compound  symmetry  theory  result
SbS2  C2/m  an optimally tuned hybrid (PBE-based)  tuned short-range Fock exchange fraction α 20.9 %; spatial spread of the Wannier orbital on which the hybrid functional is tuned 3.34 Å²
wurtz-stannite Li$_2$CdGeS$_4$  -  r2SCAN  G 18 GPa; Young's modulus E 47 GPa